Simulation summary

CsRbNaFeF6 (F-43m, No. 216) / r²SCAN+U / formation enthalpy: -2.96 eV/atom
Gd8MnTa7O32 (C2, No. 5) / DFT (r2SCAN) / formation enthalpy: -3.38 eV/atom
Mo3ZnSi5 (I4mm) / DFT (r2SCAN) / formation enthalpy: -0.27 eV/atom
MgCr2N3 (P-3m1, No. 164) / DFT (r2SCAN) / formation enthalpy: -0.86 eV/atom
La2Zn2SbAsO2 (P2/m, No. 10) / hybrid DFT (HSE06) / formation enthalpy: -1.88 eV/atom
TiTa6CrP8 (Cmm2, No. 35) / DFT-PBEsol / formation enthalpy: -0.97 eV/atom
BaCuAu (P6_3/mmc, No. 194) / r²SCAN+rVV10 / formation enthalpy: -0.43 eV/atom
GeAsS3F (C2/m, No. 12) / r²SCAN+rVV10 / formation enthalpy: -0.72 eV/atom
Y2Be2SiO7 (P2_1, No. 4) / DFT (r2SCAN) / formation enthalpy: -3.39 eV/atom
TaP (tantalum monophosphide) (P6_3/mmc, No. 194) / DFT (r2SCAN) / formation enthalpy: -0.92 eV/atom
Mg3SiO (P4/mbm, No. 127) / r²SCAN+rVV10 / formation enthalpy: -1.14 eV/atom
ordered K0.25Na0.75BaB6Se (C2, No. 5) / DFT (r2SCAN) / formation enthalpy: -0.64 eV/atom
BiV3O9 (C222_1, No. 20) / r²SCAN+rVV10 / formation enthalpy: -2.28 eV/atom
BaThAs2 (R-3m, No. 166) / DFT (r2SCAN) / formation enthalpy: -1.59 eV/atom
Nb14Sn3Bi2 (P4mm, No. 99) / r²SCAN+rVV10 / formation enthalpy: 0.02 eV/atom
RhPd3ZnIn3 (R-3m) / DFT (r2SCAN) / formation enthalpy: -0.52 eV/atom
TaV4C5 (I4/m, No. 87) / DFT (r2SCAN) / formation enthalpy: -0.53 eV/atom
KBa2CoN3 (P21/m) / DFT (r2SCAN) / formation enthalpy: -0.43 eV/atom
TaW3Bi (P4/nmm, No. 129) / r²SCAN+rVV10 / formation enthalpy: 0.08 eV/atom
ReAlSi (P4/nmm, No. 129) / DFT (r2SCAN) / formation enthalpy: -0.52 eV/atom
SrZn12 (I4/mmm, No. 139) / DFT (r2SCAN) / formation enthalpy: -0.14 eV/atom
NbO-type molybdenum mononitride / DFT-PBEsol / formation enthalpy: -0.51 eV/atom; vs experiment: MoN (phase not stated): formation enthalpy -17 kcal/mol
BaSr2GeO5 (I4/mcm) / hybrid DFT (HSE06) / formation enthalpy: -2.60 eV/atom
BiSb2As (R3m, No. 160) / r²SCAN+D4 / formation enthalpy: 0.00 eV/atom
ordered Mg0.4Hg0.2Zn0.4S (C2, No. 5) / r²SCAN+rVV10 / formation enthalpy: -1.08 eV/atom
Ba17Hf18N36 (P4mm, No. 99) / DFT (r2SCAN) / formation enthalpy: -1.52 eV/atom
monoclinic MnSb2S4 (C2/m, No. 12) / r²SCAN+rVV10 / formation enthalpy: -0.54 eV/atom
Sr3AlSb3 (Cmce, No. 64) / r²SCAN+rVV10 / formation enthalpy: -1.08 eV/atom
BeAl2O4 (beryllium aluminium oxide) (Pnma, No. 62) / hybrid DFT (HSE06) / formation enthalpy: -3.09 eV/atom; vs experiment: formation enthalpy -3.4066 eV/atom (298 K)
ScRu2Sn (Fm-3m, No. 225) / DFT (r2SCAN) / formation enthalpy: -0.54 eV/atom
gamma-Fe2WO6 / r²SCAN+U / formation enthalpy: -1.91 eV/atom
RuGaAl (P4/nmm, No. 129) / DFT (r2SCAN) / formation enthalpy: -0.56 eV/atom